DFT results

According to HSEsol, GaIn$_{8}$Y$_{7}$Te$_{16}$ (space group R$\bar{3}$m, #166) has a computed E$_{gap}$ of 0.0 eV. According to r²SCAN, Si$_{3}$As$_{4}$ (space group Cm, #8) (spin-unpolarized) has a cell volume per atom of 22 Å3/atom. At the r²SCAN+rVV10 level, Bi$_{2}$Rh$_{2}$Ba (space group P2$_{1}$/m, #11) shows an incompressibility of 86 GPa. At the the study of a defect (r²SCAN, along one configuration coordinate) level, Mg on the In site (MgIn) in bixbyite In$_{2}$O$_{3}$ (space group Ia$\bar{3}$, #206) shows a FWHM of the defect emission band at room temperature of 0.61 eV and a defect electron-phonon coupling strength (Huang-Rhys S) of 23.7. According to Boltzmann equation in PET-MAD, on a structure that the potential relaxed and DFT didn't, AgNa$_{2}$Sb (space group Cmcm, #63) (temperature: 300) has a fractional contribution of the wave-like channel to κ$_{ph}$ at room temperature from the BTE using a machine-learning potential (MLP) of 8.69 %, a fraction of the scattering of heat-carrying phonons arising from four-phonon (4ph) processes at room temperature in a Boltzmann transport calculation with a machine learning interatomic potential (MLIP) of 12.3 %, a phonon mean free path at 50% cumulative lattice thermal conductivity at room temperature (BTE, machine-learning potential) of 16.7 nm, a 300 K lattice thermal conductivity (LTC) along a from the Peierls–Boltzmann equation using a machine-learned potential of 0.93 W/mK, a phononic thermal conductivity κ$_{ph}$ parallel to the crystallographic b axis at room temperature from the BTE with a machine learning potential (MLP) of 1.21 W/mK and a lattice thermal conductivity κ$_{L}$ in the c direction at room temperature from the phonon BTE with a machine learning interatomic potential of 1.76 W/mK. According to HSE06, Sr4(CN2)N2 (space group Pnma) has a computed E$_{gap}$ of 2.1 eV. According to r²SCAN+rVV10, AlMg$_{3}$Ca$_{2}$ (space group R$\bar{3}$m, #166) has a formation enthalpy of -0.2 eV per atom. At the HSE06 level, TiGe$_{2}$O$_{6}$ (space group C2/c, #15) shows a cell volume per atom of 13 Å3/atom. At the r²SCAN level, a (0001) slab of AlIrSr$_{2}$ (space group R3m, #160) shows a γ$_{surf}$ of 0.3 J m⁻². According to r²SCAN+U, ZrV3O9 (space group Cc) has a cell volume per atom of 17 Å3/atom. At the LDA level, Ni$_{3}$ScAs$_{2}$ (space group C2/m, #12) shows an incompressibility of 173 GPa. According to r²SCAN, Zn$_{2}$PdBa$_{3}$ (space group Pnma, #62) has a cell volume per atom of 35 Å3/atom. According to r²SCAN, AlCu$_{2}$Ni$_{3}$ (space group P$\bar{3}$m1, #164) (remark: the magnetic order is undecided) has a highest magnetic moment on any atom of 0.22 μ_B, a magnetization of 0.10 T, a magnitude of the spin polarisation P at the Fermi energy of 52 % and a FM stabilisation energy against the most favourable competing order of 2 meV per magnetic atom. At the HSE06, as a correction to r²SCAN level, the (110) surface of Bi3FeO6 (space group Cmc21) (remark: the crystal distorts in a learned potential) shows an electron affinity (EA) from the HSE06 hybrid functional of 2.79 eV and an ionization energy I from DFT-HSE06 of 5.86 eV. According to r²SCAN, SnNiCu$_{2}$O$_{4}$ (space group C2/m, #12) has a computed E$_{gap}$ of 0.9 eV. At the r²SCAN level, a (001) slab of Ni$_{2}$GeSi (space group P2$_{1}$/m, #11) (spin-unpolarized) shows a γ$_{surf}$ of 1.4 J m⁻².